Simulation summary

r2SCAN meta-GGA predicts that a C_O center in beta-gallium(III) oxide (C2/m) (0 charge state, on the oxygen site with 3 gallium neighbors between 1.84 and 1.94 Å) (remark: such values missed their lab check, which had only other elements) has an initial-state Ga 2p binding-energy shift from the perfect crystal (mean over 2 atoms 1.9 Å from the defect's centre) of -0.29 eV, an initial-state Ga 2p binding-energy shift from the perfect crystal (one atom 2.0 Å from the defect's centre) of -0.24 eV, an initial-state Ga 2p binding-energy shift from the perfect crystal (mean over 2 atoms 2.9 Å from the defect's centre) of 0.43 eV and an initial-state Ga 2p binding-energy shift from the perfect crystal (one atom 3.1 Å from the defect's centre) of 0.33 eV.
transition-state theory on HSE06-D3(BJ)//r2SCAN+rVV10 gives the reaction N-AlMe(OiPr)* + H → N-Al(OiPr)(CH2)* + H2 (hydrogen abstraction by a radical; following N-H* + AlMe2(OiPr) → N-AlMe(OiPr)* + CH4; the grafted Al is bonded to one N and one NH2 of the surface) on AlN(10-10) fully covered by NH2 on the top Al sites and H on the top N sites, one per site (lateral cell area of 0.93 nm²) (remark: not checked against measurements) a log10 of the rate of crossing the barrier in s⁻¹ (from the gas at 1 Torr, per free site, 100 °C) of 3.3, a log10 of the rate of crossing the barrier in s⁻¹ (from the gas at 1 Torr, per free site, 200 °C) of 3.7, a log10 of the rate of crossing the barrier in s⁻¹ (from the gas at 1 Torr, per free site, 300 °C) of 3.9 and a log10 of the rate of crossing the barrier in s⁻¹ (from the gas at 1 Torr, per free site, 400 °C) of 4.1.
LAK predicts that La3Ni4Si4 (Immm) (r²SCAN geometry, a < b < c setting) has a mean Fermi velocity of 3.55 ×10⁵ m/s.
r2SCAN-D4//ωB97X-D3(BJ) predicts that the gas-phase dissociative electron attachment e⁻ + SbO2Br → SbOBr⁻ + O (remark: not checked against measurements) has a thermochemical threshold energy at 0 K of 0.34 eV.
r2SCAN+rVV10 predicts that the removal of one surface atom as RuO4(g) on O-adsorbed RuAl(110) (θ = 12.0 O/nm², initially adsorbate-free surface) (A = 1.00 nm² per surface cell) (remark: not checked against measurements; a rebuilt layer, which a real surface needn't reach; an upper bound; r2SCAN+rVV10's magnetism here may be an artefact; this coverage is unstable against its neighbours, or a lower structure was missed) has a removal energy (at the easiest site found, with any ligands taken from the surface) of 13.63 eV.
r2SCAN with semicore states predicts that an O atom (bonded to 1 In and 3 Zn at 1.98 to 2.11 Å) in amorphous In-Ga-Zn oxide (In:Ga:Zn = 2:1:2) (defect-free, quenched sample 4) (remark: such values missed their lab check; a learned potential made the glass) has a quadrupole coupling C_Q of ¹⁷O of -3.89 MHz.
ωB97X-D3(BJ) predicts that gaseous Ti(vinyl)4⁺ (doublet, rearranged, cation of: tetravinyltitanium) has a zero-point energy of 4.646 eV.
HSE06 on r2SCAN geometries predicts that an O atom (bonded to 3 In and 1 Zn; 3.31 Å from the defect) at an O vacancy holding one H (charge +1; as H on metal; the missing O was bonded to 2 In and 1 Ga; nearest metals Ga at 2.0 Å, In at 2.4 Å, In at 2.7 Å, In at 3.1 Å and In at 3.3 Å) in amorphous In-Ga-Zn oxide (In:Ga:Zn = 10:1:1) (remark: such values missed their lab check; a learned potential made the glass) has a quadrupole coupling C_Q of ¹⁷O of 1.61 MHz.
RPBE//r2SCAN+rVV10 predicts that the reaction C2H2(g) → C2H2* (addition to dangling bonds; one C atom bonds to each site) at neighbouring atoms of two dimers in one row (bare Si and bare Si) on clean Si(001)-2×1 (2.36 nm² cell) (remark: r2SCAN+rVV10 missed its lab check on barriers; a barrierless path may exist; a higher saddle may lie on the way; a state with two lone dangling bonds may have a lower, spin-polarized form; other bonds change too; the saddle may be that of another motion) has an activation barrier (from the start of the path) of 0.49 eV, a transition-state energy (relative to the separated reactants) of -0.12 eV and a reverse barrier of 1.96 eV.
ωB97M(2)//PBE0-D3(BJ) predicts that the gas-phase reaction Ta(SiH3)Cl4 → TaCl4 + SiH3 (remark: not checked against measurements) has a bond dissociation enthalpy at 298 K of 190.4 kJ/mol.
rev-vdW-DF2 gives substitutional Ag on one Si site 2.5 Å below the Si-terminated (112) surface of tetragonal MoSi2 a height of Ag above the clean surface's top atoms of -2.38 Å, a displacement of Ag from the lattice site of 0.13 Å, a distance from Ag to the nearest Si of 2.46 Å, a distance from Ag to the nearest Mo of 2.72 Å, a Bader charge of Ag of -0.43 e and a largest displacement of a host atom of 0.27 Å.
HSE06 on r2SCAN geometries predicts that an In atom (bonded to 4 O and 1 H; to 5 O without the defect; 2.05 Å from the defect) at an O vacancy holding one H (charge +1; as H on metal; the missing O was bonded to 2 In and 1 Zn; nearest metals Zn at 1.8 Å, In at 2.1 Å, In at 2.1 Å, Ga at 3.3 Å and Zn at 3.5 Å) in a-InGaZnO4 (cooling rate 3 K/ps) (remark: such values missed their lab check, which had only other elements; a learned potential made the glass) has a quadrupole coupling C_Q of ¹¹⁵In of -180 MHz.
r2SCAN-D4/SMD//B3LYP-D4 gives the aqueous oxidation of the Si-Ge bond of Si(OSiH3)3-GeH3 (a cluster model of SiGe under its native oxide) by H2O2 (3 further explicit waters, etchant at 1 mol/L, multistep oxidation) (remark: this method missed its lab check) a Gibbs energy of the reactant complex relative to the separated reactants (25 °C) of 29.9 kJ/mol, a Gibbs energy of the intermediate relative to the separated reactants (adduct, 25 °C) of 87.3 kJ/mol, a Gibbs energy of the second transition state relative to the separated reactants (Ge-O forms, Si-Ge breaks, O-O breaks and 2 H transfers, 25 °C) of 83.2 kJ/mol and a Gibbs energy of the product complex relative to the separated reactants (25 °C) of -439.6 kJ/mol.
DFT (PBEsol) gives the Al-terminated θ-CuAl2(110) / 2 atomic planes of rock-salt TiN(001) / Al-terminated θ-CuAl2(110) junction (bottom-to-top order, 5:12:5 commensurate interface supercell (surface cells per layer), max. strain 2.8%, layer-to-layer twist of close-packed rows 16°, then 16°) (remark: the same calculation in r2SCAN missed its lab check; an idealized interface) a work of adhesion (between the TiN and the upper CuAl2) of 1.24 J/m².
harmonic transition-state theory on r2SCAN+rVV10//rev-vdW-DF2 predicts that the reaction HCN* → CN* + H* on Al/Rh-terminated RhAl(110) (remark: the same calculation in rev-vdW-DF2 missed its lab check on barriers) has a log10 of the forward rate constant in s⁻¹ (200 °C) of 5.9, a log10 of the forward rate constant in s⁻¹ (300 °C) of 7.4, a log10 of the forward rate constant in s⁻¹ (400 °C) of 8.5, a log10 of the backward rate constant in s⁻¹ (300 °C, per site at unit coverages) of 3.8 and a log10 of the reaction probability per collision from the gas (300 °C) of 0.0.
ωB97M-V//ωB97X-D3(BJ) gives the SiFI⁺ + H dissociation pathway of isolated SiHFI⁺ (remark: not checked against measurements) a dissociation energy at 0 K of 3.62 eV.